Computed values

Formula, Case, Functional, Remark, Result
reaction Rh(CH2CHCH2)(CO)2* → Rh(CH2CHCH2)(CO)* + CO* on Si-terminated MnP-type RhSi(011) (axes b < a < c) precovered with 7.6 Cl per nm², cell cross-section 1.58 nm^2, RPBE//rev-vdW-DF2, "the layer rearranges into a higher form than its reference, and a lower one may exist; the top lies below the separated reactants or products", saddle-point energy with respect to the gaseous reactant 1.96 eV
reaction Rh(C2H4)2(acac)* → Rh(C2H4)2* + acac* on Rh(111) precovered with 5.7 NH per nm², "1.57 nm² cell, acac: acetylacetonate", optB88-vdW//rev-vdW-DF2, "the same calculation in rev-vdW-DF2 missed its lab check on clean surfaces' barriers; the barrier may be far too high, as the path may not begin at the reactant's lowest pose; any barrier to entering the layer is left out", saddle-point energy with respect to the gaseous reactant -0.25 eV
dissociation of adsorbed IrCl(CO)3 to adsorbed IrCl(CO)2 and CO on the Ir(111) surface with CH3 preadsorbed at a coverage of 5.8 nm⁻², cell cross-section 1.03 nm^2, r2SCAN+rVV10//rev-vdW-DF2, "the same calculation in rev-vdW-DF2 missed its lab check on clean surfaces' barriers; the saddle has no imaginary mode on a rigid slab; the layer rearranges into a higher form than its reference, and a lower one may exist", "saddle-point energy with respect to the gaseous reactant -2.62 eV; change in transition-state energy from the clean surface, with both energies relative to the gas 1.31 eV"
Si2H6(a) → SiH3SiH2(a) + H(a) on the Mo(321) surface with a preadsorbed iodine density of 6.3 atoms/nm², cell cross-section 1.11 nm^2, r2SCAN+rVV10//rev-vdW-DF2, "the same calculation in rev-vdW-DF2 missed its lab check on clean surfaces' barriers; the layer rearranges into a higher form than its reference, and a lower one may exist; the saddle is mainly another motion than the bond's breaking", saddle-point energy with respect to the gaseous reactant -1.75 eV